Calculated properties

With DFT-r2SCAN, we obtain for CuSr₂O₂ClBr (I4mm) an average DOS within approximately ±0.2 eV of the Fermi level of 0.120 states/eV per atom.

Calculations on a (110) surface slab of Ru₃NbTi₂ (around 9 Å thick, {110} surface in the parent cubic setting, substitutional Al on the outermost Ru sites) with DFT-HSE06 yield an average DOS within approximately ±0.2 eV of the Fermi level of 0.323 states/eV per atom.

With DFT-HSE06, we obtain for a (100) slab of GeSiC (I-4m2) (5.0 Å thin film) (remark: doubtful) an average DOS within approximately ±0.2 eV of the Fermi level of 0.194 states/eV per atom.

With optB86b-vdW, we obtain for a (110) slab of ZnRhSc₂ (Fm-3m) (6.9 Å thin film) an average DOS within approximately ±0.2 eV of the Fermi level of 0.848 states/eV per atom.

Calculations on the (110) surface of TiRu2Al (P4/mmm) (4.3 Å film) with DFT-r2SCAN yield an average DOS within approximately ±0.2 eV of the Fermi level of 1.097 states/eV per atom.

Calculations on the (010) surface of TiCoAs (Pnma) (3.7 Å film) with DFT-HSE06 yield an average DOS within approximately ±0.2 eV of the Fermi level of 0.675 states/eV per atom.

Calculations on a (100) slab of Al₃Pt₂Sr₂ (C2/m) (14.6 Å thin film) with DFT-PBEsol yield an average DOS within approximately ±0.2 eV of the Fermi level of 0.519 states/eV per atom.

With mBEEF, we obtain for a (001) slab of Zr₂MgN₃ (Pnma) (14.3 Å thin film) an average DOS within approximately ±0.2 eV of the Fermi level of 0.220 states/eV per atom.